## rhombohedral BaMgS₂O₈ (space group R3̄)
r2SCAN meta-GGA results
remark: doubtful: two programs disagree under PBEsol
mean lattice thermal conductivity at 300 K: 2.696 W/(m K)
lattice thermal conductivity along the c axis at 300 K: 1.834 W/(m K)
mean lattice thermal conductivity at 300 K with a single isotope of each element: 2.708 W/(m K)

## alpha-quartz SiO2 (space group P3221)
PET-OMat-S+D3(BJ) (machine-learned potential) results
mean lattice thermal conductivity at 300 K: 7.313 W/(m K)
lattice thermal conductivity across the c axis at 300 K: 5.406 W/(m K)
lattice thermal conductivity along the c axis at 300 K: 11.13 W/(m K)
mean lattice thermal conductivity at 300 K with a single isotope of each element: 7.331 W/(m K)
experiment: thermal conductivity 9 W/(m K) (quartz, typical rounded value), thermal conductivity 6.69 W/(m K) (quartz, single crystal, in the basal plane, 273 to 290 K), thermal conductivity 11.1 W/(m K) (quartz, single crystal, along c, 311 K, natural mineral)

## rhombohedral cadmium cyanamide (space group R3̄m)
DFT (PBEsol) results
mean lattice thermal conductivity at 300 K: 6.644 W/(m K)
mean lattice thermal conductivity at 300 K with a single isotope of each element: 6.693 W/(m K)
lattice thermal conductivity across the c axis at 300 K: 5.709 W/(m K)
lattice thermal conductivity along the c axis at 300 K: 9.131 W/(m K)

## monoclinic ordered Si₀.₅Sn₀.₅ (space group Cm)
DFT (PBEsol) results
remark: doubtful
mean lattice thermal conductivity at 300 K: 14.37 W/(m K)
mean lattice thermal conductivity at 300 K with a single isotope of each element: 15.38 W/(m K)

## zinc(II) selenide, -1% biaxial strain in the (110) plane
r2SCAN meta-GGA results
mean lattice thermal conductivity at 300 K: 20.95 W/(m K)
mean lattice thermal conductivity at 300 K with a single isotope of each element: 22.21 W/(m K)
experiment: unstrained ZnSe (cubic, F-43m): thermal conductivity 18 W/(m K) (single crystal)

## delafossite silver aluminum oxide (space group R3̄m), -1.6% biaxial strain in the (0001) plane
PET-MAD-S 1.6+D3(BJ) (machine-learned potential) results
mean lattice thermal conductivity at 300 K: 61.03 W/(m K)
lattice thermal conductivity across the c axis at 300 K: 67.36 W/(m K)
lattice thermal conductivity along the c axis at 300 K: 48.36 W/(m K)
mean lattice thermal conductivity at 300 K with a single isotope of each element: 61.89 W/(m K)

## orthorhombic calcium peroxide (space group Immm), -0.75% biaxial strain in the (100) plane
PET-OMat-S (machine-learned potential) results
mean lattice thermal conductivity at 300 K: 11.04 W/(m K)
mean lattice thermal conductivity at 300 K with a single isotope of each element: 11.15 W/(m K)

## rhombohedral ordered Sc₀.₈Ga₀.₂N (space group R3̄m)
r2SCAN meta-GGA results
remark: doubtful
mean lattice thermal conductivity at 300 K: 10.07 W/(m K)
lattice thermal conductivity along the c axis at 300 K: 5.598 W/(m K)
mean lattice thermal conductivity at 300 K with a single isotope of each element: 10.10 W/(m K)